Calculated properties

Formula & Space group & Method & Remark & Computed electronic band gap [eV] & experiment \\
\hline
CaCu2SiTeSe3 & Cm & r2SCAN & - & 1.60 & - \\
chalcopyrite BeSiAs2 & I-42d & evGW0 & - & 1.96 & - \\
Tl$_2$SeBr$_4$Cl$_2$ & #139 & HSEsol & - & 2.49 & - \\
HfTi$_3$O$_8$ & #13 & HSE06 & - & 4.48 & - \\
Be$_2$GeSiP$_4$ & #82 & HSE06 & - & 1.56 & - \\
GaAl$_3$As$_4$ & #215 & evGW0 & - & 2.26 & Ga0.25Al0.75As (alloy, F-43m): band gap 2.0 eV (300 K, indirect, Schottky barrier photoresponse) \\
CdZnSi$_2$P$_4$ & #82 & HSE06 & - & 2.13 & - \\
Li2Cd2O3 & R-3m & HSE06 & - & 2.46 & - \\
SbAsSe3 & Pnma & r2SCANh & - & 1.07 & - \\
HgIn$_4$P$_4$S & #8 & HSE06 & - & 1.29 & - \\
Bi2O2(SO4) & P21/c & HSE06 & - & 4.52 & - \\
LiPtGe & #62 & PBEsol & - & 0.00 & - \\
Cu$_2$AlBSe$_4$ & #82 & an optimally tuned hybrid with spin-orbit coupling & - & 2.85 & - \\
MgCdZn$_2$S$_4$ & #121 & HSE06 & - & 3.21 & - \\
AgHg$_2$GaSe$_2$S$_2$ & #8 & HSE06 & - & 0.69 & - \\
BeHgSi$_2$P$_4$ & #82 & r2SCANh & - & 1.95 & - \\
La$_3$AgSnSe$_7$ & #173 & HSE06 & - & 2.22 & - \\
Hg$_4$ZnTe$_5$ & #160 & HSE06 & without spin-orbit coupling & 0.22 & - \\
neodymium magnesium titanate & #14 & HSE06 & 4f levels left out & 5.04 & - \\
Na2CrF4 & P21/c & r2SCAN+U & - & 2.42 & - \\
yttrium tantalate & #141 & r2SCAN+rVV10 & - & 5.01 & YTaO4 (phase not stated): optical gap 5.0 eV (luminescence excitation spectrum) \\
yttrium borate & #167 & G0W0 with spin-orbit coupling & - & 8.04 & - \\
magnesium zirconate & #148 & G0W0 with spin-orbit coupling & - & 7.01 & - \\
Mn$_2$FeO$_5$ & #63 & r2SCAN+rVV10 & - & 0.00 & - \\